Calculated properties

compound  symmetry  case  theory  remark  isotropic ¹¹⁵In hyperfine coupling a [MHz]  axial ¹¹⁵In hyperfine coupling b (A∥ = a + 2b) [MHz]
bixbyite indium sesquioxide  Ia-3  F(O)–C(O), charge 0, spin 1/2, about C1 symmetry, nucleus: In with 5 O at 2.18 to 2.21 Å and 1 C at 2.33 Å, 2.33 Å from the atom with the most spin  r2SCAN on HSE06 geometries  this charge is never the stable one; the isotropic part lacks core polarization  291  34.1
ZB indium monophosphide  -  V(P)–S(P), charge +1, spin 1/2, about C1 symmetry, nucleus: In with 3 P at 2.56 to 2.62 Å and 1 In at 3.23 Å, 4.08 Å from the atom with the most spin  DFT-HSE06  this charge is never the stable one; the isotropic part lacks core polarization  993  39.5